Computed values

- Ga2MnWO8 in Cmmm, (100) surface, 9.5 Å film: HSEsol magnetic moment per atom 0.25 μ_B/atom
- (001)-oriented monoclinic La₂PdAl₂ surface in No. 12, 9.2 Å film: r2SCAN mean NN distance 2.762 angstrom, vertical distance between the film's topmost and bottommost nuclei 7.709 angstrom, closest atom–atom distance 2.547 angstrom
- (110)-oriented tetragonal Hf₂ZnIn surface in No. 123, 10.7 Å film: HSE06 workfunction 4.05 eV
- tetragonal Sc₄HfRu in No. 123: r2SCAN electronic density of states near the Fermi level (within about 0.2 eV) 0.924 states/eV per atom
- trigonal Ti₂CoNi₂Si₄ in No. 164, neutral missing Ni atom, 36-atom cell, from the pure elements: r2SCAN energy of formation 2.16 eV
- tetragonal Ba₈La in No. 139: PBEsol elastic modulus C33 13.33 GPa, elastic modulus C44 11.51 GPa, Poisson's ratio (Voigt–Reuss–Hill average) 0.237, polycrystalline P-wave velocity 2.031 km s⁻¹, polycrystalline transverse sound velocity 1.192 km s⁻¹, Debye temperature (elastic) 104.2 K
- tetragonal MnFe₈ in No. 139: PET-OMat-S (machine-learned potential) elastic modulus C44 104.1 GPa, Poisson's ratio (Voigt–Reuss–Hill average) 0.266, polycrystalline P-wave velocity 5.602 km s⁻¹, polycrystalline transverse sound velocity 3.163 km s⁻¹, Debye temperature (elastic) 466.4 K
- tetragonal MgCdSc₃Ag in No. 139: HSE06 ΔE_f -0.23 eV/atom
- monoclinic Mg₂Ge₃O₈ in No. 12: PBEsol ΔE_f -2.10 eV/atom
- Ge2Si in Pmm2, neutral Ge vacancy (site 5 of 8), 48-atom cell, Si-rich: BEEF-vdW (remark: doubtful: it includes the strain energy of another functional's geometry) energy of formation 2.56 eV
- tetragonal Rh₅Ni₂ in No. 139, neutral missing Rh atom (site 2 of 3), 35-atom cell, Rh-rich: r2SCAN+rVV10 (remark: doubtful: it includes the strain energy of another functional's geometry) energy of formation 1.98 eV
- tetragonal ThOPo in No. 129, Bi substitutional on Po, 1 in 8: HSE06 (remark: doubtful: it includes the strain energy of another functional's geometry) ΔE_sub 2.40 eV
- monoclinic HfTaSnSe₆ in No. 8: rVV10 electronic density of states near the Fermi level (within about 0.4 eV) 0.311 states/eV per atom
- (100)-oriented tetragonal RbNbAsO₅Cl surface in No. 129, 13.4 Å film: MS0 (remark: doubtful: it includes the strain energy of another functional's geometry) surface energy per unit area 0.42 J/m^2
- rhombohedral TiTaNb₂C₃ in No. 160, neutral missing Ti atom, 28-atom cell: r2SCAN mean outward relaxation of the nearest neighbours around the defect 0.071 angstrom, max. displacement of host atoms 0.105 angstrom
- tetragonal Sc₂RuZn₄ in No. 129: PET-OMat-S (machine-learned potential) VRH shear modulus G 50.84 GPa, aggregate Young's modulus Y (VRH) 129.9 GPa, elastic modulus C11 157.8 GPa, elastic modulus C12 77.71 GPa, elastic modulus C13 60.67 GPa, elastic modulus C33 164.5 GPa